Calculated properties

## low-density a-InGaZnO₄ model with ρ = 5.53 g·cm⁻³, O atom (bonded to 4 In; 3.51 Å from the defect) at interstitial H (charge -1; as a hydroxyl; nearest metals Ga at 2.3 Å, Zn at 2.4 Å, Zn at 2.7 Å, Ga at 2.8 Å and In at 2.9 Å)
DFT-r2SCAN results
remark: not checked against measurements; a learned potential made the glass; metals trap two of the electrons, and in HSE06 such forms are almost never as stable as charge +1; without the cell's charged background, about 0.2 eV higher per unit of positive charge; with the core hole its sign may differ
initial-state O 1s binding energy relative to the average for oxygen in the defect-free film: -0.08 eV
defect-induced initial-state shift in the O 1s binding energy of the same atom: 0.01 eV